Within HSE06 on r²SCAN geometries, an O atom (bonded to 2 Ga and 2 Zn at 1.84 to 2.24 Å) in a-InGaZnO4 (cooling rate 270 K/ps) (melt-quench model no. 3, without defects) (remark: such values missed their lab check; a learned potential made the glass) is found to have a nuclear quadrupole coupling constant C_Q of ¹⁷O of -3.10 MHz.